Computed values

crystal & space group & system & method & stiffness of the softest long-wavelength acoustic wave (at 11.4% shear strain) [GPa] \\
\hline
HfO2 & P2_1/c & baddeleyite structure, axes a < b < c, β = 100°, in shear on (011) along [100], other stresses relaxed & r2SCAN & 34.5 \\